Simulation summary

Al$_{3}$AsSb$_{2}$ in P3m1 | PBE | shear modulus (Hill average): 31.27 GPa | Young's modulus (Hill average): 78.53 GPa | elastic constant C11: 99.51 GPa | elastic constant C12: 32.10 GPa | elastic constant C13: 27.61 GPa
Ta3WC2 in P-3m1, P-3m1 order with 12% unlike pairs | PBEsol | calculated band gap: 0.00 eV
S$_{3}$SeW$_{2}$ in P3m1, uniaxial strain ε = +3% along [11$\bar{2}$0] | PBE+D3(BJ) | hole mass (harmonic mean over directions): 0.632 m_e | energy relative to the unstrained cell: 10.43 meV/atom | uniaxial stress, positive in tension: 6.065 GPa
AlGa$_{4}$P$_{5}$ in R3m | PBE (remark: doubtful) | electron effective mass: 0.37 electron masses